HSE predicts that a film with its surfaces parallel to the (10-10) planes of IrPt₂ (around 12 Å thick, {211} surface in the parent cubic setting) has a theoretical electronic band gap of 0.00 eV.

HSE predicts that the point defect Mo_{Ta} in gamma′-TaCo₃ (substituted fraction x = 1/8) (remark: doubtful: it includes the strain energy of another functional's geometry) has a substitution energy of 1.65 eV.

HISS+SOC predicts that an Y₂IrNi(010) slab [P2₁/m, monoclinic] (slab thickness = 8.1 Å) has a near-Fermi-level density of states (DOS, window half-width ≈ 0.2 eV) of 0.508 states/eV per atom.

r2SCAN+SOC gives a Rh₃In₄(0001) slab [R-3m, rhombohedral] (slab thickness = 14.5 Å) (remark: doubtful) a work function of 4.37 eV.

mBEEF gives a VNi₂Al(110) slab [Fm-3m, cubic] (slab thickness = 4.1 Å) (remark: doubtful: it includes the strain energy of another functional's geometry) a surface energy of 2.09 J/m2.

HISS predicts that Cs2Mn3Se4 [Ibam] (remark: not the ground state) has a theoretical max. energy gap near EF of 2.892 eV, a theoretical HOMO-LUMO gap of 2.892 eV and a maximum local spin moment of 4.618 μ_B.

GGA-PBEsol gives the point defect La_{Mg} (site 2 of 2) in Mg₃Zn₄O₇ [Imm2, orthorhombic] (substituted fraction x = 1/6) a theoretical max. energy gap near EF of 1.529 eV and a theoretical HOMO-LUMO gap of 0.000 eV.

MS-B86bl gives the neutral point defect V_{Mg} (13-fold site) in Mg₅Rh₂Pt [Pbam, orthorhombic] (32-site supercell) a near-Fermi-level density of states (DOS, window half-width ≈ 0.4 eV) of 0.367 states/eV per atom.